Computed values

Ga2 Ge1 N4 Zn1 [Pmn2_1] | r2SCAN, from the elastic constants | vL (polycrystal): 7.43 km s⁻¹ | polycrystalline transverse sound velocity: 4.23 km s⁻¹ | Debye temperature θD calculated from elastic constants: 621 K
BiSb2Te3 [P-3m1] | r2SCAN+rVV10 | compression modulus: 33 GPa
Cu4Co3AlO8 [P63/mmc] | r2SCAN+U | mass density: 6.17 g/cm^3 | energy above the convex hull of competing phases: -3 meV/atom
Na3Mg6Al(PO4)6 [R-3c] | r2SCAN, of the electrons alone, at long wavelengths | refraction index: 1.639 | birefringence Δn: 0.017